Simulation summary

Calculations on an In atom (bonded to 5 O; 2.88 Å from the defect) at an O vacancy (charge +2; the missing O was bonded to 3 In; nearest metals In at 2.4 Å, In at 2.6 Å, In at 2.9 Å, Zn at 3.1 Å and In at 4.0 Å) in a-InGaZnO$_4$ at a low density of 4.75 g/cm³ with r2SCAN (remark: such values missed their lab check, which had only other elements; a learned potential made the glass) yield a ¹¹⁵In quadrupolar coupling constant C_Q of 412 MHz and an asymmetry parameter η of the electric field gradient tensor of 0.16.
Calculations on a threefold-coordinated N with a dangling bond (bonded to three Ga) near the Al$_2$O$_3$/Al$_{0.25}$Ga$_{0.75}$N(0001) interface (1.0 Å into the Al0.25Ga0.75N from interface 2, the N face, (000-1), of Al0.25Ga0.75N against Al2O3, total charge +1, reaction: among the atoms of N-H + H on an anion, a step that breaks N-H and O-H and forms N-H and O-H) with HISS + transition-state theory with a kT/h prefactor (remark: one path at one site in one model; a more direct path may be much lower; a higher saddle may be missing; more than one step, with one saddle converged; not checked against measurements) yield a log10 of the ZPE-corrected forward rate constant in s⁻¹ at 125 °C of -16.3, a log10 of the ZPE-corrected forward rate constant in s⁻¹ at 400 °C of -4.2, a log10 of the reverse-reaction rate per second with zero-point vibrational energy correction, 125 °C of -16.3 and a log10 of the reverse-reaction rate per second with zero-point vibrational energy correction, 400 °C of -4.2.
Calculations on WCoP (Pnma) (r2SCAN-optimized geometry with lattice parameters b < a < c) with HSE06 yield an average Fermi velocity of 3.88 ×10⁵ m/s.
With HSE06, we obtain for a Si atom (bonded to 4 O at 1.59 to 1.63 Å; 1.6 Å into the amorphous SiO2 from the interface) in a stack of SiO2 on Si(001) (remark: one small model of the interface) an IAO atomic charge of silicon in the electronic ground state of 1.84 e.
Calculations on a Cl atom (bonded to Hf; one of 4 alike) of intact adsorbed HfCl4 on Si$_{0.5}$Ge$_{0.5}$(100)-(2×1) with the dangling bond of every dimer atom saturated by one H (areal coverage of 0.82 per square nanometer) with HSE06 ΔSCF on r²SCAN+rVV10 geometries (remark: not checked against measurements; one random arrangement of the alloy) yield a ΔE$_B$(Cl 2p3/2) relative to Hf-bonded Cl in HfCl$_4$ gas of -1.83 eV.
With r2SCAN, we obtain for Hf substituting for Nb (HfNb) in ferroelectric LN (R3c) a Bader charge on Hf for defect charge state q = +3 of 2.67 e and a Bader charge on Hf for defect charge state q = -1 of 2.71 e.
With B3LYP-D4/C-PCM, we obtain for the third transition state in the aqueous cleavage of the Si-Si bond of Si(OH)3-SiH2OH (a cluster model of silicon) by F⁻ (3 further explicit waters, etchant at 1 mol/L, associative path; at this point: H transfer) a silicon–silicon separation along the bond to the leaving group of 3.906 Å and a magnitude of the unstable-mode frequency of 984 cm-1.
Calculations on wurtzite GaN with Sc on 16.7% of the cation sites ((0001) film at -2% biaxial strain, one quasi-random Ga40Sc8N48 cell, uniform polarization reversal through the layered hexagonal structure) with PBEsol (remark: the same calculation in r2SCAN+rVV10 missed its lab check; real films switch at far lower fields) yield an intrinsic coercive field from the maximum slope of the switching path, forward of 41.1 MV/cm and a theoretical intrinsic coercivity from the steepest slope of the polarization-reversal path, backward of 42.1 MV/cm.
Calculations on lanthanum-doped wurtzite Al$_{0.75}$Sc$_{0.25}$N (4.17% of cation sites) (fully relaxed, single Al$_{34}$Sc$_{12}$La$_2$N$_{48}$ SQS) with PBEsol (remark: the same calculation in r2SCAN+rVV10 missed its lab check) yield an ε$_∞$,⊥ of 5.50 and an out-of-plane optical dielectric constant (parallel to c) of 5.69.
Calculations on C on Si's site at the 30° Shockley partial in Si (Fd-3m) (Burgers vector 1/6⟨112⟩, line along ⟨110⟩, glide plane (111), core structure: glide set, with its core atoms paired along the line, one defect per 15.4 Å of line) with HSE06 on r²SCAN geometries (remark: the same calculation in r2SCAN missed its lab check) yield a defect–dislocation binding energy for q = 0, positive for attraction of 0.66 eV.
Calculations on polar o-HfO$_2$ with 18.8% of the cations replaced by Sn (stress-free cell, one SQS of composition Hf$_{26}$Sn$_6$O$_{64}$, uniform +P to -P reversal, polar ↔ spacer layers) with HSE06 on r²SCAN+rVV10 geometries yield a computed band gap (at the transition state) of 5.60 eV.
With PBEsol on rescaled r²SCAN geometries, we obtain for a single C atom inserted into amorphous WSi$_2$ (in one cell, at the most stable site, with nearby atoms Si 1.89, Si 1.91, Si 1.91, W 2.14, W 2.15 Å away, without zero-point energy) (remark: not checked against measurements; a cell of the glass isn't fully settled; a learned potential made the glass) a solution energy at the most stable site (per atom, from diamond) of 0.08 eV.